| compound | symmetry | system | functional | remark | result |
|---|---|---|---|---|---|
| InAlY$_{4}$N$_{6}$ | Pmmn | (2+2) SL | SevenNet-l3i5 (machine-learned potential) | - | cell volume per atom 13.6 A^3/atom |
| Ni$_{2}$PdMn | I$\bar{4}$m2 | - | MACE-MPA-0 (machine-learned potential) | not the ground state | polycrystalline shear modulus in the Voigt-Reuss-Hill approximation 69.51 GPa; Young's modulus (Voigt–Reuss–Hill average) 181.9 GPa; C$_{11}$ 218.3 GPa; C$_{12}$ 145.2 GPa; C$_{13}$ 123.5 GPa; C$_{33}$ 206.6 GPa |
| Nb4AlGaC2 | P-6m2 | 1 + 1 superlattice | DFT-PBE | - | D(E) averaged from about 0.4 eV below to about 0.4 eV above E$_{F}$ 0.401 states/eV per atom |
| Ni$_{2}$Pd$_{2}$CoMnFe$_{2}$ | Pmmm | (1+1) SL | LDA (VWN) | - | D(E) averaged from about 0.4 eV below to about 0.4 eV above E$_{F}$ 1.102 states/eV per atom; spin polarization near the Fermi level -15.27 %; largest on-site spin moment 2.829 μ_B |
| SnSb$_{2}$Se$_{2}$Te$_{2}$ | - | 2D slab, two monolayers stacked with a 180° twist, tellurium above selenium | HSE06@PBE | - | theoretical E$_{gap}$ 0.31 eV |
| GaInSSe | - | 2D slab, bilayer, parallel stacking, S above a hollow site | vdW-DF2 | doubtful | ionisation energy 5.58 eV |
| platinum(IV) selenide | - | 2D slab | HSE06@PBE | - | CBM depth below vacuum 4.12 eV |
| GaInB$_{2}$P$_{2}$Sb$_{2}$ | P3m1 | (3+3) SL | PET-MAD-S 1.6 (machine-learned potential) | - | cell volume per atom 20.4 A^3/atom |